Computed values

rev-vdW-DF2 predicts that S in place of one Si atom 5.0 Å below the Ni/Si-terminated NiSi(010) surface (axes b < a < c) has a height of S above the clean surface's top atoms of -4.97 Å, a displacement of S from the lattice site of 0.06 Å, a distance from S to the nearest Ni of 2.21 Å, a Bader charge of S of -0.55 e and a largest displacement of a host atom of 0.08 Å.